DFT results

Crystal, Space group, System, Method, Remark, Result
In2Po5, C2/m, "sheet, 2 layers", r2SCAN+D3(BJ), -, calculated E_g 0.85 eV
Rh5Pt2, I4/mmm, "(100) surface, 6.7 Å film", r2SCAN+SOC, -, density of electronic states g(E) within roughly 0.2 eV on either side of the Fermi level 1.640 states/eV per atom
MnSbO4, No. 13, -, HLE17, -, density of electronic states g(E) within roughly 0.4 eV on either side of the Fermi level 0.189 states/eV per atom; electron spin polarization in an energy window around E_F 100 %; largest single-site spin moment (m_max) 3.936 μ_B
Bi2TeSeS, No. 12, -, Hartree-Fock, doubtful: it includes the strain energy of another functional's geometry, alloy formation enthalpy from the C2/m parent compounds Bi2Te2S and Bi2Se2S 0.235 meV/atom
MgPd7As2Te2, No. 139, "substitutional silicon impurity at the arsenic site (SiAs), 1/4 substitution", r2SCAN meta-GGA, -, lattice parameter a 3.946 angstrom; unit cell dimension c 29.14 angstrom; mean distance between the dopant and its 5 nearest neighbours 2.360 angstrom; volume change per atom -0.588 %
La2Co2BC3, No. 1, -, DFT (PBEsol), -, V/N 13.5 A^3/atom
MnP-type VS, -, "(010) surface, 9.5-Å-thick slab", r2SCAN meta-GGA, -, surface energy 1.16 J/m2
ScPtGaAl, No. 36, "(110) surface, 11.5-Å-thick slab", MACE-MPA-0 (machine-learned potential), -, surface energy 1.66 J/m2